DFT results

spinel NiLi$_2$Ge$_3$O$_8$
functional: Boltzmann equation in r2SCAN+U
remark: without scattering by spins
ratio of the best direction's lattice thermal conductivity to the worst's at 300 K by the Boltzmann equation in r2SCAN+U: 1.00
lattice thermal conductivity in its worst direction at 300 K by the Boltzmann equation in r2SCAN+U: 14.94 W/(m K)
mean lattice thermal conductivity in r2SCAN+U at 300 K: 14.94 W/(m K)

CaAg2Si2 (space group Pmma), (112) surface
functional: DFT (r2SCAN)
work function: 4.16 eV

Be6TiGe2O12 (space group P-1)
functional: hybrid DFT (HSE06)
calculated least direct gap: 5.96 eV

AlGaB$_2$As$_4$ (space group I$\bar{4}$)
functional: DFT (r2SCAN)
shear modulus: 74 GPa
Young's modulus: 179 GPa